r2SCAN meta-GGA gives a P substitutional on S in tetragonal K2Li2Zn3S5 [I-4] a room-temperature linewidth of the acceptor emission band of 0.47 eV and a Huang-Rhys factor of the defect of 21.1.
the study of a defect (r2SCAN, along one configuration coordinate) gives As on Se's site in ZnBeSe2 [Pna21] a room-temperature linewidth of the acceptor emission band of 0.35 eV and a Huang-Rhys factor of the defect of 9.9.